r²SCAN+rVV10 predicts that Hf single atom + V_S(top) + V_S(bottom), nearest pair, in free-standing 1T-TiS2 monolayer (remark: not checked against measurements; the empty opening is metastable; at its deepest site the atom has taken the place of one Ti, which it pushed off; a lower state that displaces an atom of the sheet isn't counted) has a barrier to pass through the sheet from its deepest site of 1.45 eV.
rev-vdW-DF2 predicts that Re/1H-NbS2 monolayer with one upper-face S monovacancy (one Re atom, no substrate) (remark: not checked against measurements) has a barrier to pass through the sheet from its deepest site of 1.75 eV.
rev-vdW-DF2 on r²SCAN+rVV10 geometries gives one Mn atom on free-standing pristine monolayer WSe2 in the 1H phase, under 4% biaxial tension (remark: not checked against measurements; assumes that the spin changes freely) a barrier to pass through the sheet from its deepest site of 1.63 eV.
HSE06+rVV10 on r²SCAN+rVV10 geometries predicts that one Ta atom on free-standing monolayer 1H-MoTe2 with O in place of one Te of the upper face (remark: not checked against measurements; the top is a crossing of two electronic states; the path crosses beside the opening) has a barrier to pass through the sheet from its deepest site of 5.38 eV.
r²SCAN+rVV10 gives one Ta atom on free-standing pristine monolayer WSe2 in the 1H phase, under 4% biaxial tension (remark: not checked against measurements; may not be converged) a barrier to pass through the sheet from its deepest site of 4.50 eV.
HSE06+rVV10 on r²SCAN+rVV10 geometries gives one Hf atom on free-standing monolayer 1H-MoTe2 with two Te vacancies, one in each face and as close as they can be (remark: not checked against measurements; the saddle is unconfirmed; leaving the opening costs more; at its deepest site the atom has taken the place of one Mo, which it pushed off) a barrier to pass through the sheet from its deepest site of 1.60 eV.
rev-vdW-DF2 on r²SCAN+rVV10 geometries gives one Sb atom on free-standing pristine monolayer 1T-ZrS2 (remark: not checked against measurements) a barrier to pass through the sheet from its deepest site of 2.57 eV.